Calculated properties

Task: estimate the r2SCAN result for Ag3Zn2F7 [I4/mmm].
Answer: m_h (∥ ab) 5.4 m_0